| formula | space group | system | functional | remark | result |
|---|---|---|---|---|---|
| theta-Al$_2$O$_3$ | - | fluorine–hafnium complex ($\mathrm{F_{O}}$–$\mathrm{Hf_{Al}}$), charge -1, spin 1/2, on the O site with 3 Al at a mean 1.83 Å and the Al site with 6 O at a mean 1.93 Å, about C1 symmetry, nucleus: Hf with 5 O at 2.07 to 2.38 Å and 1 F at 2.20 Å, part of the defect and with the most spin | DD-PBE0 on HSE06 geometries | hardly checked against measurements for such a metal; the orbital term is left out, and may be large; the isotropic part lacks core polarization | A$_{iso}$(¹⁷⁷Hf) 26.5 MHz; dipolar ¹⁷⁷Hf hyperfine coupling constant T (A∥ = a$_{iso}$ + 2T) -15.2 MHz |
| SiH$_2$Cl$_2$ adsorbed on the silicon-terminated (112) face of tetragonal WSi$_2$ already covered with 6.4 bromine atoms per square nanometer | - | 1.24 nm² cell | rev-vdW-DF2 | the surface itself rearranges; an adsorbed state may be short-lived; the layer has a lower arrangement that the search missed | net adsorbate charge (Bader partitioning of the electron density) -0.02 e; ΔΦ (after minus before adsorption) 0.20 eV; wavenumber of the stiffest harmonic adsorbate mode 2223 cm⁻¹ |
| orthorhombic RhSi | Pnma | Sn impurity, rich limits set by the pure elements or spontaneous vacancies, ignoring other compounds | PBEsol on r²SCAN geometries | not checked against measurements | equilibrium E$_a$ for interstitial diffusion from the ground-state site, Rh-rich 6.17 eV; equilibrium E$_a$ for interstitial diffusion from the ground-state site, Si-rich 4.40 eV |
| B substituted at the Mo position in non-crystalline MoN | - | mean over sites | r²SCAN | not checked against measurements; a learned potential made the glass; other atoms move most in some hops; only 1 site gave a value; sites were chosen for an easy hop of the host's atom | relative activation energy for vacancy hopping vs Mo (barrier difference less binding) -0.16 eV |